## α-cristobalite SiO₂(101) surface with 4.9 single silanol groups per nm², band of the bend of OH bonded to Si (mixed with the Si-O stretch of OH bonded to Si; one mode per cell) at the reacting site before the step O-HfCl3* + H2Se → O-HfCl2(SeH)* + HCl (earlier: HfCl4 binds at O-H and loses Cl as HCl), 1.6 nm² supercell
r2SCAN+rVV10 results
share of the named motion in the band: 57 %

## bare Mo(110), band of the up-and-down vibration of H bonded to three Mo (mixed with the in-plane vibration of H bonded to three Mo; one mode per cell) at the reacting site after the step NH2* → NH* + H* (earlier: NH2 is adsorbed alone), 1.1 nm² cell
r2SCAN+rVV10 results
remark: the product may have lower forms
share of the named motion in the band: 68 %

## (0001) face of beta-Si₃N₄ carrying 6.0 NH₂ sites and 6.0 NH sites per nm², band of the rock of NH2 bonded to Si (the lower in wavenumber of 2 such; one mode per cell) at the reacting site after the step N-MoF5* + N2H4 → N-MoF4(NHNH2)* + HF (earlier: MoF6 binds at N-H and loses F as HF; one surface proton had also moved), 1.5 nm² supercell
r2SCAN+rVV10 results
remark: the product may have lower forms
share of the named motion in the band: 78 %

## a-Al₂O₃ surface at a coverage of 7.2 OH/nm², band of the bend of OH bonded to Al (mixed with the Al-O stretch of O bonded to two Al and Hf; one mode per cell) at the reacting site after the step O-H* + HfCl4 → O-HfCl3* + HCl, 1.1 nm² supercell
r2SCAN+rVV10 results
remark: one small patch, and a learned potential made the glass; other bonds also changed, which the equation doesn't show; the product may have lower forms
share of the named motion in the band: 30 %

## hydroxylated monoclinic HfO2(-111), with 2.3 terminal OH and 2.3 bridging OH per nm², band of the Hf-F stretch of F bonded to Hf and Mo (3 modes per cell) at the reacting site after the step O-H* + MoF6 → O-MoF5* + HF, 1.3 nm² cell
r2SCAN+rVV10 results
remark: other bonds also changed, which the equation doesn't show; the product may have lower forms; less sure, as it couples to atoms that were held
share of the named motion in the band: 71 %

## a-InGaZnO₄ surface at a coverage of 6.9 OH/nm², band of the bend of OH bonded to Ga and In (mixed with the bend of OH bonded to Ga; the lower in wavenumber of 2 such; one mode per cell) at the reacting site after the step O-AlCl2* + H2O → O-AlCl(OH)* + HCl (earlier: AlCl3 monomer binds at O-H and loses Cl as HCl), 1.2 nm² supercell
r2SCAN+rVV10 results
remark: one small patch, and a learned potential made the glass; noisy force constants; the product may have lower forms
share of the named motion in the band: 68 %

## silicon (100)-(2×1) surface with one NH₂ group and one hydrogen atom per dimer and the groups lined up on one side of the row, band of the wag of NH2 bonded to Si (mixed with the bend of SiH bonded to three Si; the higher in wavenumber of 2 such; one mode per cell) at the reacting site after the step N-H* + SiMe3(NMe2) → N-SiMe3* + HNMe2, 1.2 nm² supercell
r2SCAN+rVV10 results
remark: the product may have lower forms
share of the named motion in the band: 46 %

## bare Ir(111), band of the skeletal bend at CH bonded to two C and Ir (mixed with the symmetric Ir-C stretch of CH bonded to two C and Ir; the 4th highest in wavenumber of 4 such; 2 modes per cell) at the reacting site after the step RuCp2 → Ru(C5H5)* + C5H5*, 1.0 nm² cell
r2SCAN+rVV10 results
remark: the product may have lower forms
share of the named motion in the band: 50 %

## bare Rh(111), band of the bend of CH bonded to two C and Co (mixed with the C-C stretch of CH bonded to two C and Co; the 3rd highest in wavenumber of 6 such; 2 modes per cell) at the reacting site after the step CoCp(CO)2 → Co(C5H5)(CO)* + CO*, 1.0 nm² cell
r2SCAN+rVV10 results
remark: the product may have lower forms
share of the named motion in the band: 80 %